## InGaZnO4 (amorphous, low density, 5.53 g/cm³), Zn atom (neighbours O at 1.92, 1.96, 1.96 and 2.03 Å; nearest metal In at 2.91 Å), defect-free, melt-quenched sample 2
HSE06 ΔSCF on r²SCAN geometries results
remark: not checked against measurements; a learned potential made the glass
ΔE_B(Zn 2p) with respect to the pristine-film Zn average: -0.01 eV